DFT results

PBEsol on r²SCAN+rVV10 geometries run on t-Hf0.5Zr0.5O2 (001) slab in vacuum (P42/nmc, 6 cation layers), indexed on a 3.6 × 3.6 × 5.2 Å cell, Hf and Zr in alternate planes, 1×2 cell, bare (remark: not checked against measurements) finished: bulk energy of the parent phase with respect to monoclinic P21/c bulk = 106.7 meV per cation